DFT results

Formula, Space group, Case, Method, Result
Rb2PdH6, Fm-3m, "neutral H vacancy, 36-atom cell, from the pure elements", PBEsol, E_f 1.10 eV
TaNb4Mn5, P4/mmm, "(101) surface, 11.9 Å film", N12, density of states N(E) averaged over approximately EF ± 0.2 eV 0.734 states/eV per atom
orthorhombic Cu4NiCo3, Fmm2, -, r2SCAN, magnetization M 0.77 μ_B/atom
rhombohedral BiPt2Se3, R-3m, -, HSE06+D3(BJ), density of states N(E) averaged over approximately EF ± 0.4 eV 0.358 states/eV per atom